DFT results

| crystal | symmetry | case | functional | remark | result | lab value |
|---|---|---|---|---|---|---|
| Mg2Ti2Ir2InAl | P-4m2 | +1% biaxial strain in the (001) plane, other dimensions held | MVS | - | energy at which optical absorption first reaches 10 per micrometre 1.593 eV; R at 589 nm 58.31 %; refractive index at 589 nm 5.715; k at 589 nm 3.121; refractive index at 193 nm 1.521; k at 193 nm 2.139 | - |
| Li2SrGeSe4 | I-42m | - | DFT-HSE06 | - | energy at which optical absorption first reaches 10 per micrometre 3.847 eV; R at 589 nm 17.19 %; refractive index at 589 nm 2.417; k at 589 nm 0.000; refractive index at 193 nm 2.632; k at 193 nm 1.842 | - |
| Ba2BiTaO6 | C2/m | +1.5% uniaxial strain along [001] | CAM-B3LYP | - | energy at which optical absorption first reaches 10 per micrometre 6.752 eV; R at 589 nm 10.82 %; refractive index at 589 nm 1.980; k at 589 nm 0.000; refractive index at 193 nm 2.432; k at 193 nm 0.016 | - |
| RbBaP | F-43m | - | WC | - | energy at which optical absorption first reaches 10 per micrometre 1.876 eV; R at 589 nm 33.81 %; refractive index at 589 nm 3.535; k at 589 nm 0.892; refractive index at 193 nm 0.858; k at 193 nm 1.478 | - |
| cyclohexasulfur (S) | - | biaxially strained by -0.75% in the (11-20) plane | DD-r2SCANH | - | energy at which optical absorption first reaches 10 per micrometre 4.869 eV; R at 589 nm 15.58 %; refractive index at 589 nm 2.304; k at 589 nm 0.000; refractive index at 193 nm 2.533; k at 193 nm 1.471 | unstrained S (amorphous): refractive index = 1.998 (at 589 nm, 298 K) |
| Y2Se3 | P-3m1 | - | HISS | - | energy at which optical absorption first reaches 10 per micrometre 3.024 eV; R at 589 nm 25.75 %; refractive index at 589 nm 3.061; k at 589 nm 0.000; refractive index at 193 nm 2.231; k at 193 nm 2.118 | - |
| MgSnSe2 | P4/nmm | - | DFT-r2SCAN | doubtful | energy at which optical absorption first reaches 10 per micrometre 0.977 eV; k at 589 nm 2.413 | - |
| SiC | P3m1 | uniaxial [1-100] strain of +2%, laterally clamped | EV93 | - | energy at which optical absorption first reaches 10 per micrometre 4.771 eV; R at 589 nm 21.57 %; refractive index at 589 nm 2.734; k at 589 nm 0.000; refractive index at 193 nm 4.038; k at 193 nm 1.752 | unstrained SiC (trigonal): refractive index = 2.654 (293 K) |
| Ag2AsOF5 | Imm2 | - | DFT-r2SCAN | - | energy at which optical absorption first reaches 10 per micrometre 5.729 eV; R at 589 nm 5.504 %; refractive index at 589 nm 1.612; k at 589 nm 0.027; refractive index at 193 nm 1.747; k at 193 nm 0.260 | - |
| CdHg3MgSe5 | Imm2 | 4.5 GPa | DFT-r2SCAN | - | energy at which optical absorption first reaches 10 per micrometre 2.145 eV; R at 589 nm 26.18 %; refractive index at 589 nm 3.023; k at 193 nm 1.638 | - |
| La2Si2O7 | C2/m | 10 GPa | evGW0@r2SCAN | - | energy at which optical absorption first reaches 10 per micrometre 8.254 eV; R at 589 nm 7.226 %; refractive index at 589 nm 1.735; k at 589 nm 0.000; refractive index at 193 nm 1.919; k at 193 nm 0.000 | La2Si2O7 (phase not stated) at ambient pressure: refractive index = 1.752 (at 589 nm, least principal value) |
| AgCuIn2S4 | I-42m | +2.25% shear deformation between [001] and [110] | DFT-r2SCAN | - | energy at which optical absorption first reaches 10 per micrometre 1.958 eV; R at 589 nm 24.35 %; refractive index at 589 nm 2.802; k at 589 nm 0.600; refractive index at 193 nm 2.312; k at 193 nm 1.682 | - |